Computed values

1. Mg8Cu2AlZn in P422: LAK (remark: doubtful: it includes the strain energy of another functional's geometry) mixing enthalpy with respect to I422 Mg4CuZn and I422 Mg4CuAl 1.153 meV per atom